Relaxed structures from a DFT study of one H2 molecule on free-standing monolayer 1H-MoS2 with a hole of one ring (three Mo and three S columns)

They can include metastable forms, forms that only their symmetry keeps from distorting, and reference structures, such as a clean host or a free molecule. Many lattices were held, and may come from another functional. Learned potentials proposed many of the starting structures, and made any amorphous part.

A sheet (2 H, 24 Mo and 48 S atoms), relaxed in r2SCAN+rVV10:
74
Lattice="14.2902 8.2505 0 -14.2902 8.2505 0 0 0 17" pbc="T T F"
S -0.001 3.46 4.644
S -3.152 3.605 4.604
S 3.153 3.603 4.602
S -6.359 3.672 4.609
S 6.361 3.671 4.608
S -7.986 6.438 4.61
S -4.767 6.41 4.601
S -1.581 6.366 4.61
S 1.582 6.364 4.61
S 4.769 6.41 4.601
S 7.987 6.438 4.61
S -11.294 6.526 4.645
S 11.297 6.526 4.648
S -9.59 9.178 4.605
S -6.352 9.175 4.601
S -3.166 9.167 4.602
S 0.001 9.159 4.608
S 3.169 9.167 4.601
S 6.355 9.175 4.601
S 9.593 9.179 4.606
S -4.717 11.951 4.612
S -1.544 11.968 4.602
S 1.548 11.968 4.602
S 4.72 11.951 4.611
Mo -3.164 1.83 6.159
Mo 3.166 1.829 6.158
Mo -1.55 4.486 6.157
Mo 1.552 4.482 6.157
Mo -7.963 4.599 6.158
Mo -4.75 4.576 6.158
Mo 4.75 4.575 6.157
Mo 7.964 4.599 6.158
Mo -6.364 7.337 6.158
Mo -3.17 7.32 6.158
Mo 0.001 7.306 6.158
Mo 3.172 7.32 6.157
Mo 6.365 7.338 6.158
Mo 9.63 7.349 6.159
Mo -9.629 7.351 6.158
Mo -7.949 10.076 6.158
Mo -4.752 10.095 6.158
Mo -1.586 10.1 6.158
Mo 1.59 10.099 6.158
Mo 4.754 10.095 6.158
Mo 7.95 10.077 6.159
Mo 0.002 12.839 6.158
Mo -3.1 12.916 6.159
Mo 3.104 12.916 6.157
S 0 3.457 7.667
S -3.151 3.606 7.712
S 3.152 3.604 7.713
S -6.359 3.672 7.707
S 6.36 3.671 7.707
S -7.987 6.438 7.706
S -4.767 6.41 7.714
S -1.581 6.365 7.705
S 1.582 6.363 7.704
S 4.768 6.41 7.713
S 7.986 6.438 7.707
S -11.297 6.527 7.668
S 11.296 6.526 7.671
S -9.59 9.178 7.711
S -6.353 9.175 7.715
S -3.166 9.166 7.714
S 0.002 9.158 7.707
S 3.169 9.166 7.714
S 6.354 9.175 7.715
S 9.593 9.179 7.712
S -4.718 11.951 7.705
S -1.544 11.968 7.715
S 1.549 11.967 7.714
S 4.719 11.951 7.704
H -0.071 16.409 12.346
H -0.643 0.379 12.399

A sheet (2 H, 24 Mo and 48 S atoms), relaxed in r2SCAN+rVV10:
74
Lattice="14.2902 8.2505 0 -14.2902 8.2505 0 0 0 17" pbc="T T F"
S 3.163 3.628 6.934
S -4.777 6.414 6.939
S -1.597 6.388 6.947
S 4.765 6.413 6.944
S -9.571 9.184 6.931
S -6.357 9.177 6.944
S -3.175 9.17 6.945
S -0.007 9.159 6.948
S 3.161 9.163 6.937
S 6.351 9.173 6.945
S 9.577 9.17 6.943
S 4.73 11.93 6.942
S 7.927 11.922 6.948
S -1.566 11.964 6.94
S 1.532 11.964 6.948
S 3.029 14.711 6.941
S -0.04 3.522 6.951
S -3.165 3.603 6.954
S 6.356 3.674 6.957
S -7.996 6.439 6.95
S 1.574 6.362 6.954
S 7.979 6.435 6.958
S 11.287 6.521 6.996
S -4.732 11.949 6.957
H 1.541 1.361 7.571
H -12.338 8.904 7.571
Mo 3.199 1.851 8.507
Mo -1.55 4.513 8.491
Mo 1.556 4.468 8.49
Mo -4.762 4.584 8.498
Mo 4.748 4.581 8.508
Mo 7.957 4.598 8.508
Mo -6.372 7.337 8.495
Mo -3.184 7.324 8.501
Mo -0.013 7.309 8.497
Mo 3.165 7.322 8.496
Mo 6.36 7.338 8.503
Mo 9.62 7.348 8.507
Mo -9.647 7.37 8.484
Mo -7.953 10.078 8.507
Mo -4.759 10.095 8.502
Mo -1.594 10.099 8.5
Mo 1.584 10.093 8.496
Mo 4.746 10.089 8.499
Mo 7.946 10.078 8.501
Mo 11.101 10.06 8.499
Mo -0.033 12.842 8.493
Mo 6.318 12.842 8.494
Mo -3.121 12.914 8.504
Mo 3.127 12.909 8.483
S -0.026 3.468 9.993
S -3.159 3.604 10.041
S -6.367 3.677 10.048
S -8.007 6.442 10.032
S 1.573 6.355 10.035
S 11.283 6.517 10.018
S -0.003 9.159 10.048
S 4.72 11.943 10.046
S 1.536 11.973 10.035
S 2.979 14.753 9.982
S 3.152 3.63 10.069
S 6.356 3.674 10.055
S -4.781 6.413 10.059
S -1.592 6.378 10.05
S 4.761 6.42 10.057
S 7.977 6.438 10.055
S -9.574 9.169 10.066
S -6.354 9.17 10.056
S -3.173 9.169 10.058
S 3.158 9.163 10.057
S 6.348 9.177 10.057
S 9.579 9.176 10.062
S -4.729 11.946 10.054
S -1.557 11.966 10.058

A sheet (2 H, 24 Mo and 48 S atoms), relaxed in r2SCAN+rVV10:
74
Lattice="14.2902 8.2505 0 -14.2902 8.2505 0 0 0 17" pbc="T T F"
S 0.004 3.462 6.013
S -3.149 3.604 5.97
S 3.155 3.605 5.971
S -6.356 3.672 5.974
S 6.363 3.673 5.976
S -7.981 6.439 5.975
S -4.765 6.411 5.969
S -1.579 6.364 5.979
S 1.585 6.366 5.979
S 4.771 6.41 5.969
S 7.99 6.439 5.979
S -11.287 6.525 6.005
S 11.3 6.527 6.016
S -9.587 9.18 5.97
S -6.35 9.176 5.968
S -3.165 9.166 5.969
S 0.002 9.158 5.975
S 3.171 9.166 5.969
S 6.356 9.176 5.968
S 9.592 9.178 5.971
S -4.717 11.952 5.98
S -1.546 11.967 5.969
S 1.548 11.968 5.966
S 4.722 11.951 5.977
Mo -3.164 1.829 7.523
Mo 3.168 1.827 7.522
Mo -1.548 4.482 7.525
Mo 1.552 4.486 7.525
Mo -7.96 4.6 7.523
Mo -4.747 4.575 7.524
Mo 4.753 4.576 7.525
Mo 7.966 4.6 7.526
Mo -9.626 7.349 7.52
Mo -6.362 7.338 7.525
Mo -3.169 7.32 7.526
Mo 0.003 7.307 7.525
Mo 3.175 7.32 7.526
Mo 6.367 7.338 7.526
Mo 9.632 7.351 7.526
Mo -7.946 10.077 7.524
Mo -4.751 10.096 7.526
Mo -1.586 10.099 7.525
Mo 1.59 10.101 7.524
Mo 4.756 10.096 7.524
Mo 7.952 10.077 7.524
Mo 0.003 12.839 7.523
Mo -3.101 12.916 7.526
Mo 3.104 12.918 7.521
S 0.004 3.456 9.034
S -11.299 6.532 9.027
S 11.298 6.526 9.038
S -3.15 3.602 9.079
S 3.154 3.601 9.078
S -6.357 3.672 9.073
S 6.362 3.672 9.074
S -7.985 6.439 9.071
S -4.766 6.41 9.082
S -1.579 6.364 9.072
S 1.585 6.365 9.073
S 4.771 6.41 9.083
S 7.989 6.439 9.074
S -9.589 9.178 9.075
S -6.351 9.176 9.083
S -3.165 9.167 9.082
S 0.003 9.159 9.074
S 3.171 9.168 9.081
S 6.356 9.176 9.082
S 9.594 9.179 9.078
S -4.716 11.951 9.073
S -1.543 11.968 9.081
S 1.549 11.97 9.079
S 4.72 11.953 9.069
H 0.064 0.086 10.313
H -0.056 16.455 11.034

A sheet (2 H, 24 Mo and 48 S atoms), relaxed in r2SCAN+rVV10:
74
Lattice="14.2902 8.2505 0 -14.2902 8.2505 0 0 0 17" pbc="T T F"
S -6.351 9.234 6.95
S -3.174 9.216 6.948
S 0.003 9.205 6.948
S 3.18 9.215 6.948
S -1.564 12.005 6.927
S 1.571 12.003 6.926
S 0.003 3.517 7.003
S -6.357 3.726 6.962
S -3.148 3.668 6.955
S 3.154 3.667 6.955
S 6.363 3.725 6.962
S -1.58 6.421 6.958
S 1.586 6.42 6.958
S -7.972 6.492 6.96
S -4.765 6.464 6.952
S 4.771 6.463 6.953
S 7.977 6.492 6.961
S -11.273 6.592 7.011
S 11.278 6.593 7.013
S -9.595 9.238 6.971
S 6.357 9.234 6.95
S 9.601 9.238 6.973
S -4.713 12.012 6.971
S 4.719 12.011 6.97
Mo -3.153 1.91 8.519
Mo 3.159 1.907 8.517
Mo -1.547 4.548 8.513
Mo 1.553 4.546 8.512
Mo -4.748 4.632 8.512
Mo 4.753 4.631 8.512
Mo -7.955 4.659 8.511
Mo 7.96 4.658 8.513
Mo -9.609 7.388 8.518
Mo -6.357 7.398 8.509
Mo -3.169 7.375 8.507
Mo 0.003 7.362 8.502
Mo 3.175 7.374 8.507
Mo 6.362 7.397 8.51
Mo 9.614 7.388 8.52
Mo -7.942 10.133 8.512
Mo -4.752 10.15 8.509
Mo 1.593 10.149 8.492
Mo 4.758 10.15 8.509
Mo 7.947 10.133 8.513
Mo -1.586 10.15 8.492
Mo 0.004 12.855 8.481
Mo -3.084 12.971 8.511
Mo 3.091 12.971 8.509
H -0.411 14.539 9.403
H 0.407 14.539 9.414
S 0.003 3.521 10.025
S 0.003 9.216 10.046
S -6.357 3.727 10.062
S -3.15 3.675 10.074
S 3.154 3.672 10.072
S 6.361 3.726 10.062
S -1.577 6.429 10.056
S 1.583 6.428 10.055
S -7.962 6.491 10.063
S -4.762 6.468 10.065
S 4.767 6.466 10.065
S 7.966 6.49 10.065
S -11.226 6.575 10.051
S 11.229 6.574 10.055
S -9.589 9.239 10.059
S -6.348 9.233 10.07
S -3.162 9.222 10.06
S 3.169 9.221 10.06
S 6.353 9.233 10.07
S 9.593 9.24 10.061
S -4.712 12.008 10.051
S -1.548 12.003 10.063
S 1.556 12.003 10.062
S 4.718 12.008 10.051
